Computed values

| Formula | Symmetry | System | Theory | Remark | Result |
|---|---|---|---|---|---|
| 4-formula-unit perovskite SrTiO3 cell containing 2 Er in place of Ti and 1 vacant O site | - | most stable configuration found, stress-free, Pm symmetry, pseudocubic setting (a ≤ b ≤ c) | DFT-PBEsol | not checked against measurements | lattice constant a 4.023 Å; unit cell parameter b 4.033 Å; c lattice parameter 4.192 Å; formula-unit volume 68.01 Å³; avg. ∠M–X–M (X = anion linking MX₆ octahedra) 154.5 degrees; max. cell-angle deviation from 90° 0.2 degrees |
| Ca7Tl3N2 | Cmmm | r2SCAN-relaxed structure, c < a < b | r2SCAN + Boltzmann transport with a constant mean free path | not checked against measurements | Δρ⊥/ρ0 (orbital, averaged over three axes, Bλ = 100 T·nm) 2.9 %; Δρ⊥/ρ0 (orbital, averaged over three axes, Bλ = 1000 T·nm) 49 %; orbital Δρ∥/ρ0 averaged over three axes at Bℓ = 100 T·nm 0.76 %; orbital Δρ∥/ρ0 averaged over three axes at Bℓ = 1000 T·nm 7.4 % |
| isolated neutral S–Sc diatomic system | - | spin-polarized (unrestricted), lowest state found | scalar-relativistic r2SCAN | - | ⟨S^2⟩ at 0.45 Å separation 0.76; ⟨S^2⟩ at 0.5 Å separation 0.84; ⟨S^2⟩ at 0.6 Å separation 3.76; ⟨S^2⟩ at 0.7 Å separation 8.76; ⟨S^2⟩ at 0.8 Å separation 3.76; ⟨S^2⟩ at 0.9 Å separation 3.75 |
| isolated neutral In–I diatomic system | - | energies in the center-of-mass system, classical scattering by the repulsive branch of the lowest state identified | scalar-relativistic LDA | not checked against measurements | diffusion cross section at 100 eV 5.59 Å²; diffusion cross section at 300 eV 3.64 Å²; diffusion cross section at 1000 eV 2.08 Å²; diffusion cross section at 3000 eV 1.12 Å² |